Calculated properties

| Compound | System | Functional | Remark | d_min(C_ads-Ir_surf) [angstrom] |
|---|---|---|---|---|
| HCHO adsorbed on the bare (111) facet of Ir | coverage 0.98 per nm², intact | rev-vdW-DF2 | at best metastable, as a reacted form is lower in r2SCAN+rVV10 | 2.10 |